{"formula": "monoclinic CdZn₄SeTe₄", "sg": "No. 8", "case": "V_Te[0] (site 1 of 4), 30-atom simulation cell", "xc": "hybrid DFT (HSE06)", "mean outward displacement of first-shell atoms from the defect site [Å]": -0.119, "largest displacement of a host atom [Å]": 1.085}
{"formula": "Zn3Ga2Se6", "sg": "R3", "case": "neutral Ga vacancy (site 1 of 2), 44-atom cell", "xc": "DFT (r2SCAN)", "mean outward displacement of first-shell atoms from the defect site [Å]": -0.120, "largest displacement of a host atom [Å]": 0.171}
{"formula": "tetragonal VPt₆Pd", "sg": "No. 123", "case": "Vac_Pd[0], 32-atom simulation cell", "xc": "DFT-PBEsol", "mean outward displacement of first-shell atoms from the defect site [Å]": -0.042, "largest displacement of a host atom [Å]": 0.053}
{"formula": "orthorhombic SrGa₂S₂Se₂", "sg": "No. 66", "case": "S_Se[0], 42-atom simulation cell", "xc": "hybrid DFT (HSE06)", "mean outward displacement of first-shell atoms from the defect site [Å]": -0.034, "largest displacement of a host atom [Å]": 0.074}